Calculations on Ag2 As1 Li1 Se2 Te2 (space group C2) with optB88-vdW (remark: doubtful: it includes the strain energy of another functional's geometry) yield a mixing energy relative to Ag2LiAsSe4 and Ag2LiAsTe4 in the I-4 structure of 7.345 meV atom⁻¹.